Simulation summary

transition-state theory on rev-vdW-DF2//r2SCAN+rVV10 run on NH₂/NH-terminated amorphous Si₃N₄ (4.3 NH₂/nm², 4.3 NH/nm²), (ethylcyclopentadienyl)(pyrrolyl)ruthenium adsorbed on a full inhibitor layer of acetic acid (bound by AcOH + NH2* → C2H3O2* + NH3; 4.3 per nm²), 1.16 nm² supercell (remark: not checked against measurements; one patch of a glass that a learned potential made; the slab has a lower form; with estimated vibrations) finished: Arrhenius activation energy of molecular desorption (250 °C) = 0.64 eV, log10 of the rate constant of molecular desorption in s⁻¹ (150 °C) = 10.3, log10 of the rate constant of molecular desorption in s⁻¹ (250 °C) = 11.8, log10 of the rate constant of molecular desorption in s⁻¹ (350 °C) = 12.8
transition-state theory on optB88-vdW//r2SCAN+rVV10 run on amorphous Al2O3 with 7.2 OH per nm², MoOF4 adsorbed on a full inhibitor layer of acetylacetone (enol) (bound by Hacac + OH* → C5H7O2* + H2O; 3.6 per nm²), less one molecule per cell,, 1.11 nm² cell (remark: not checked against measurements; one patch of a glass that a learned potential made; the slab has a lower form; with estimated vibrations) finished: Arrhenius activation energy of molecular desorption (400 °C) = 1.15 eV, log10 of the rate constant of molecular desorption in s⁻¹ (250 °C) = 6.9, log10 of the rate constant of molecular desorption in s⁻¹ (400 °C) = 9.4, log10 of the rate constant of molecular desorption in s⁻¹ (550 °C) = 11.0
transition-state theory on optB88-vdW//r2SCAN+rVV10 run on clean Ru(0001), bis(cyclopentadienyl)ruthenium adsorbed on a full inhibitor layer of (dimethylamino)trimethylsilane (bound by SiMe3(NMe2) → SiC5H14N* + ½ H2; 1.9 per nm²), less one molecule per cell,, 1.57 nm² supercell (remark: not checked against measurements; with estimated vibrations) finished: Arrhenius activation energy of molecular desorption (250 °C) = 0.93 eV, log10 of the rate constant of molecular desorption in s⁻¹ (150 °C) = 6.2, log10 of the rate constant of molecular desorption in s⁻¹ (250 °C) = 8.4, log10 of the rate constant of molecular desorption in s⁻¹ (350 °C) = 9.8
transition-state theory on HSE06-D3(BJ)//r2SCAN+rVV10 run on a-SiO₂ (4.1 OH/nm²), H2O adsorbed on a full inhibitor layer of 2,2,6,6-tetramethyl-3,5-heptanedione (enol) (bound by Hthd + OH* → C11H19O2* + H2O; 1.4 per nm²), 1.45 nm² supercell (remark: r2SCAN+rVV10 missed its lab check on layers' densities and losses; one patch of a glass that a learned potential made; the reference surface relaxed to a lower form; the slab has a lower form) finished: Arrhenius activation energy of molecular desorption (250 °C) = 0.25 eV, log10 of the rate constant of molecular desorption in s⁻¹ (150 °C) = 12.4, log10 of the rate constant of molecular desorption in s⁻¹ (250 °C) = 12.9